Calculated properties

1. Ba3ZrTi2O9 (space group P4/mmm): PBEsol0 calculated min. direct gap 4.059 eV